First-principles data

According to r2SCAN+rVV10 on r2SCAN geometries, cleavage through a sheet of Si on Cu sites in the (100) plane of Cu in Fm-3m (3.92 Si per nm² or 1 per 4 primitive cells of the plane, neutral cell, cut between atomic planes 1.79 Å apart) (remark: the same calculation in r2SCAN missed its lab check) has an E_seg per Si atom (bulk → relaxed cleavage surface, negative values weaken cohesion) of -0.33 eV and a relative change in relaxed cleavage energy compared with the pristine crystal of -5.1 %.